Simulation summary

PBEsol ΔSCF on HSE06 geometries predicts that a Ga atom (bonded to 5 O at 1.88 to 1.96 Å; 5.2 Å into the amorphous InGa3Zn2O8 from the interface) in a stack of amorphous Al2O3/amorphous InGa3Zn2O8 heterostructure (remark: atoms' shifts narrowly missed their lab check; one small model of the interface) has a core-level shift (CLS) of Ga 2p from its mean binding energy at interior sites of the amorphous InGa3Zn2O8 of -0.16 eV, an initial-state contribution to the Ga 2p core-level shift relative to the mean line inside the amorphous InGa3Zn2O8 of -0.17 eV and a final-state screening component of the Ga 2p XPS shift from the mean line in the bulk-like region of the amorphous InGa3Zn2O8 of 0.01 eV.

transition-state theory on r2SCAN-D4//PBE0-D3(BJ) predicts that the gas-phase reaction Zn(OMe)2 → ZnH(OMe) + HCHO (remark: not checked against measurements) has a log10 of the high-pressure-limit rate constant in s⁻¹ at 200 °C of -3.3, a log10 of the high-pressure-limit rate constant in s⁻¹ at 300 °C of -0.4 and a log10 of the high-pressure-limit rate constant in s⁻¹ at 400 °C of 1.6.

HSE06 on r2SCAN+rVV10 geometries predicts that single-layer WS2 stacked on polar single-layer CuGaP2Se6 (commensurate 2×2 on 1×1 cell with the polar layer strained, its dipole moment away from WS2, contact on the side without Cu) (remark: not checked against measurements) has a valence band maximum relative to the vacuum above (at K in the supercell's folded zone) of -6.128 eV, a VBM weight on layer 1 from the bottom of 0.00 %, a VBM weight on layer 2 from the bottom of 100 %, an E_CBM − E_vac (top-side vacuum, Γ of the supercell BZ) of -4.503 eV, a layer 1 contribution to the CBM (layers counted from the bottom) of 98 % and a layer 2 contribution to the CBM (layers counted from the bottom) of 2 %.

HSE06 on r2SCAN geometries predicts that a metal with a share of the trapped electrons at an O vacancy (charge 0) in amorphous In-Zn-O with In:Zn = 2:1 (remark: such values missed their lab check, which had only other elements; a learned potential made the glass; some sites may ionize in a larger cell) has a ¹¹⁵In C_Q magnitude (mean of 7 In sites) of 207 MHz, a smallest ¹¹⁵In NMR quadrupolar coupling magnitude C_Q among 7 sites where the atom in question is indium of 143 MHz, a magnitude of the ¹¹⁵In NQCC C_Q, highest of 7 In-occupied sites of 258 MHz and a variability (1 SD) in the magnitude of the ¹¹⁵In QCC (C_Q) across 7 In-occupied sites of 45 MHz.

DFT (r2SCAN) gives wurtzite GaN with Sc on 16.7% of the cation sites ((0001) film at +1% biaxial strain, one quasi-random Ga40Sc8N48 cell) (remark: not checked against measurements) a lattice constant a of 3.274 Å and a c-axis length of 5.169 Å.

RPBE//rev-vdW-DF2 gives H abstraction from adsorbed cyclopentadiene by the Ni(111) surface to form Cp(ads) and H(ads) (remark: not checked against measurements) a ΔrE for separately adsorbed species of -0.52 eV.

r2SCAN+rVV10 predicts that one Pt atom on free-standing pristine graphene, at 2% biaxial tension (where it lands) (remark: this method missed its lab check) has an absolute out-of-plane displacement from the sheet mid-plane of 2.03 Å.

hybrid DFT (HSE06) predicts that interstitial O in a stack of amorphous HfO2 and amorphous SiO2 between TiN(001) electrodes with 1.7 more O per nm² (3.2 Å inside the electrode from interface 1 (with the amorphous HfO2), 8.6×10¹³ per cm²) (remark: one site in one model; only its sign was checked against measurements) has a ΔΦB,n (> 0 when the effective work function increases) of -0.03 eV.

r2SCAN+rVV10 predicts that a coherent epitaxial Ir film on V(110) has a lower principal misfit strain (positive if stretched) (against its own fcc (111)) of -10.4 %, a higher principal misfit strain (positive if stretched) (against its own fcc (111)) of 9.7 % and an equi-biaxial in-plane strain referenced to volume-matched bcc (110) (positive = tensile) of -2.2 %.

ωB97M-V/SMD//B3LYP-D4 predicts that the third transition state in the aqueous cleavage of the Si-N bond of Si(NHSiH3)(OSiH3)(OH)-NHSiH3 (a cluster model of silicon oxynitride) by OH⁻ (3 further explicit waters, etchant at 1 mol/L, associative path; at this point: Si-N breaks) has a Si–N(leaving group) Wiberg bond index of 0.20, an IAO net charge q(Si) of the central atom of 1.82 e and a partial charge on the leaving nitrogen from intrinsic atomic orbital analysis of -0.97 e.

r2SCAN+rVV10 predicts that a shorted capacitor of tetragonal (P4mm) KNbO3 (001) between SrO-ended SrIrO3(001) electrodes (17 cation planes thick, ending in NbO2, cubic perovskite SrIrO3 strained to fit the film, abrupt single-domain model, planes counted from the interface that the polarization points away from) (remark: not checked against measurements) has a mean net Bader charge on the cations of cation layer 1 of 2.84 e, a mean net Bader charge on the cations of cation layer 2 of 0.83 e, a mean net Bader charge on the cations of cation layer 3 of 2.86 e, a mean net Bader charge on the cations of cation layer 4 of 0.83 e, a mean net Bader charge on the cations of cation layer 5 of 2.86 e and a mean net Bader charge on the cations of cation layer 6 of 0.83 e.

transition-state theory on r2SCAN+rVV10 predicts that the reaction O-[C4H12NSi]* + Hf(MeCp)2Me(OMe) → O-Hf(MeCp)2(OMe)* + [C4H12NSi]Me (Hf(MeCp)2Me(OMe) = methoxo(methyl)bis(methylcyclopentadienyl)hafnium) at a full inhibitor layer of bis(dimethylamino)dimethylsilane (bound by SiMe2(NMe2)2 + H* → SiC4H12N* + C2H7N; 1.7 per nm²) on non-crystalline HfO2 with 6.7 surface OH groups per square nanometer (1.19 nm² supercell, gas pressure 10 Pa) (remark: not checked against measurements; from a constrained structure, not a true saddle; one patch of a glass that a learned potential made; other bonds change too; the final products' energy is unknown; with estimated vibrations) has a log10 of the net turnover frequency in s⁻¹ at 150 °C, neglecting competing reactions of -43.2, a log10 of the net turnover frequency in s⁻¹ at 250 °C, neglecting competing reactions of -35.8 and a log10 of the net turnover frequency in s⁻¹ at 350 °C, neglecting competing reactions of -30.7.